Formula  Functional  Remark  Result
zircon-type GdVO4(110)/cubic PbSe(100) interface  r2SCAN+rVV10 with HSE06 band edges  4f levels left out; this method missed its lab check  band offset CBM(GdVO4) − CBM(PbSe) 0.21 eV
I-42d MgGeP2(001) on P-4m2 AlInAs2(001) [zincblende (100)]  r2SCAN+rVV10 with dielectric-dependent hybrid r2SCAN band edges  not checked against measurements  band offset CBM(MgGeP2) − CBM(AlInAs2) 0.14 eV